compound; symmetry; functional; result
Li4 O6 Os1 Tc1; C2; r2SCAN; distance to the next valence band of its spin 0.25 eV
Ca2 Te6 Y3; C2/m; r2SCAN+rVV10; "electrons per atom (filled shells, Y 4d) 2.0; electrons per atom (filled shells, Te 5s) 1.7; band centre from the Fermi level (filled shells, Te 5s) -12.12 eV; electrons per atom (filled shells, Te 5p) 4.8; band centre from the Fermi level (filled shells, Te 5p) -3.71 eV"
C15H24N2O4; P1; r2SCAN+rVV10; "elastic constant (C11) 30.4 GPa; elastic constant (C12) 13.2 GPa; elastic constant (C13) 8.2 GPa; elastic constant (C22) 48.9 GPa; elastic constant (C23) 5.7 GPa; elastic constant (C33) 19.0 GPa"
Bi2 Co1 O6 Ti1; R3; r2SCAN+U; elastic constant (C15) 6.1 GPa
H1 Se1 Zn1; C2/m; r2SCAN + spin-orbit coupling; "valence spin splitting 0.00 meV; valence spin splitting coefficient α 0.00 eV Å; conduction spin splitting 0.00 meV; conduction spin splitting coefficient α 0.00 eV Å"
Br8 Mn3 Na1; C2/m; r2SCAN+U+rVV10; "states at the Fermi level per eV per atom of its element (Mn 3d) 0.43; states at the Fermi level per eV per atom of its element (Br 4p) 0.56"
Mg2 Sc1; Cmcm; r2SCAN; "magnetisation 0.033 T; spin polarisation at Fermi level -2 %"
Ni1 Pt1 Sc1 Sn1; F-43m; r2SCAN; "electrons per atom (filled shells, Sc 3d) 1.9; band centre from the Fermi level (filled shells, Sc 3d) -2.88 eV; electrons per atom (filled shells, Ni 3d) 9.0; band centre from the Fermi level (filled shells, Ni 3d) -1.64 eV; electrons per atom (filled shells, Pt 5d) 9.0; band centre from the Fermi level (filled shells, Pt 5d) -4.05 eV"
Tl3Bi2PuSe6; C2/m; r2SCAN+rVV10; volume 29.7 Å³ per atom
La2NiC4; Ibam; r2SCAN; "states at the Fermi level per eV per atom of its element (La 5d) 0.31; states at the Fermi level per eV per atom of its element (La 4f) 0.063; states at the Fermi level per eV per atom of its element (Ni 3d) 0.38; states at the Fermi level per eV per atom of its element (C 2p) 0.14"
Cl6 Li1 Mn1 Sc1; P-31c; r2SCAN+U; theoretical least direct gap 3.83 eV
C3 Mo1 Sc3; Cmcm; r2SCAN; "mean Bader charge (Sc) 1.71 e; mean Bader charge (Mo) 0.59 e; mean Bader charge (C) -1.91 e"
F1 O1 Ti1; P2/m; r2SCAN+U; "bulk over shear modulus 2.24; longitudinal sound speed 8.23 km/s; transverse sound speed 4.35 km/s; mean sound speed 4.87 km/s; Debye temperature 649 K; minimum lattice thermal conductivity 1.9 W/(m K)"
Ba1 Na2 O7 U2; I4/mmm; r2SCAN+U; electron effective mass 5.00 electron masses
Fe2 O24 P6 Ti1 V3; P1; HSE06; theoretical least direct gap 1.55 eV
Cu4 P3 Y1; P4/nmm; r2SCAN; "permittivity at 633 nm (ε1) 10; permittivity at 633 nm (ε2) 18"